Calculated properties

- Rb2SrZn2S4 [#12]: PBEsol lowest Γ-point phonon frequency excluding acoustic modes (imaginary reported as negative) 52.77 cm-1, orientationally averaged electronic relative permittivity εr,∞ 4.468, direction-averaged n(0) 2.114
- ZnPbTe2 [#123]: PBEsol lowest Γ-point phonon frequency excluding acoustic modes (imaginary reported as negative) -73.61 cm-1